Calculations on Ag2In2SeS3 (C2, no. 5) (under biaxial strain of +1.5% in the (001) plane, other dimensions fixed) with LDA yield a calculated band gap of 0.00 eV. Calculations on CaRu2P2 (I4/mmm) (on the lattice of CaCo2P2) with PBEsol+DMFT yield a calculated band gap of 0.00 eV. Calculations on rubidium yttrium bismuth telluride (Rb2YBiTe4) (P2/m, no. 10) with HSE06 yield a calculated band gap of 2.17 eV. With r²SCAN+D3(BJ), we obtain for ScSeF (C2/m, no. 12) (under biaxial strain of +2.25% in the (001) plane) a calculated band gap of 2.12 eV.